First-principles data

Q: What does SevenNet-0 (machine-learned potential) give for Cl substituting for Se in Ca6Pb2NSe (Fm-3m) (1 in 4)?
A: The substitution energy is -0.96 eV.

Task: estimate the r2SCAN+D3(BJ) result for In substituting for Si (next to 1 Mo, 3 Nb, 9 Si and 1 Ti) in TiNb2MoSi8 (C222) (1 in 16).
Answer: density of states within about 0.4 eV of the Fermi level 0.354 states/eV per atom